Computed values

AlTi3N in Pm-3m, no. 221, neutral nitrogen vacancy
functional: r2SCAN with the RPA's correction
RPA-corrected E_f(V_N): 3.05 eV

ZrMgN2 in I41/amd, no. 141, neutral nitrogen vacancy
functional: r2SCAN with the RPA's correction
RPA-corrected E_f(V_N): 3.18 eV